Simulation summary

Q: What does r2SCAN+SOC give for a neutral missing Rh atom (VRh) in CaMg₂Rh (#62) (32-atom cell, μi = μi(pure element)) (remark: doubtful: it includes the strain energy of another functional's geometry)?
A: The E_f is 1.71 eV.

Task: estimate the r2SCAN meta-GGA result for a neutral missing Si atom (VSi) (site 3 of 3) in Si₃CSn₂ (#8) (36-site supercell).
Answer: average outward relaxation of the first-neighbor shell around the defect -0.100 Å and maximum host-atom displacement Δr_max 0.336 Å

Q: What does r2SCAN meta-GGA give for a neutral missing Mn atom (VMn) in a sheet of Mn₂GeI₆ (36-atom cell, μi = μi(pure element)) (remark: not the ground state)?
A: The E_f is 3.18 eV.

Task: estimate the DFT (PBEsol) result for TiTa₂NbC₄ (#123).
Answer: E_form -0.77 eV per atom

Task: estimate the r2SCAN meta-GGA result for In5GaAs4Sb2 (P3m1).
Answer: unit-cell parameter a 4.374 Å and c-axis length 21.53 Å

Task: estimate the BEEF-vdW result for ordered Ba₀.₅Sr₀.₅LaCo₂O₅ (#139).
Answer: density of states N(E) averaged over approximately EF ± 0.4 eV 0.799 states/eV per atom, spin polarization near the Fermi level -61.77 % and largest local magnetic moment (spin contribution) 2.136 μB

Q: What does SOGGA give for La₂Pd₃CuAl₄ (#115)?
A: The density of states N(E) averaged over approximately EF ± 0.4 eV is 0.733 states/eV per atom.

Q: What does DFT-LDA give for Ag₆SnSb (#123) (remark: doubtful)?
A: The density of states N(E) averaged over approximately EF ± 0.4 eV is 0.278 states/eV per atom.

Q: What does SCAN give for NbMo₆ (#12)?
A: The density of states N(E) averaged over approximately EF ± 0.4 eV is 0.514 states/eV per atom.

Q: What does r2SCAN+rVV10 give for YAgSTe (#4)?
A: The electron band mass is 0.45 m_0.

Task: estimate the DFT-LDA result for MnAuCuAl (F-43m).
Answer: calculated band gap 0.00 eV

Task: estimate the r2SCAN+D3(BJ) result for a neutral native Br interstitial (Brᵢ) in cesium diiodobromide (CsI₂Br) (#62) (32-site supercell) (remark: doubtful: the cell, or its vacuum, may be too small for this result).
Answer: calculated widest band gap in the vicinity of the Fermi level 0.238 eV and calculated E_LUMO − E_HOMO 0.000 eV

Task: estimate the r2SCAN meta-GGA result for the (100) face of Au₈Ag₃ (#12) (13.2 Å slab).
Answer: surface energy 1.10 J m⁻²

Q: What does DFT (PBEsol) give for the (100) face of CoNbGe₂ (#129) (9.2 Å slab)?
A: The work function is 4.49 eV.

Task: estimate the r2SCAN+rVV10 result for a 2D sheet of SnAt₂ (#186) (2-layer-thick film).
Answer: conduction band minimum below the vacuum level 3.84 eV

Task: estimate the HSE06 hybrid DFT result for Cl substituting for Te (site 4 of 4) in MgCd2SeTe2 (P3m1) (1 in 12).
Answer: calculated widest band gap in the vicinity of the Fermi level 1.055 eV and calculated E_LUMO − E_HOMO 0.000 eV